First-principles data

* AlN(0001), with OH on three in four of the top Al atoms and H2O on the rest, N atom (in C8H26HfN4; bonded to H, 2 C and Hf; donating an H bond to O; one of 2 alike) of reacted Hf(NMe2)4 (turned into C8H26HfN4 (with H2 from the slab, on O)), coverage 1.00 per nm²: r2SCAN+rVV10 (remark: the slab has an unscreened polarization field; the surface is metastable, as it has a lower form; other products may be lower) bond length d(N-H) 1.08 Å, minimum N–C bond length 1.47 Å, max. N-C bond distance 1.48 Å, bond length d(N-Hf) 2.21 Å, hydrogen-bond distance from the donated H to the O acceptor 1.49 Å, vertical offset Δz from the highest non-H atom of the pre-adsorption surface 2.2 Å